Calculated properties

With r2SCAN+rVV10, we obtain for manganese-doped Hf0.5Zr0.5O2 in the polar Pca2_1 phase, Mn on 6.25% of cation sites with compensating V_O on 3.12% of O sites (mechanically free, single Hf15Zr15Mn2O62 SQS, monodomain, long axis as 1, polarization as 3, sign of P taken from the fluorite reference) (remark: not checked against measurements) a piezoelectric charge constant d33 of -1.6 pm/V, a piezoelectric charge constant d31 of -1.7 pm/V, a piezoelectric charge constant d32 of -2.9 pm/V, a piezoelectric charge constant d15 of -2.1 pm/V, a piezoelectric charge constant d24 of 7.6 pm/V and a substrate-clamped piezoelectric response d33,f along c of -3.14 pm/V.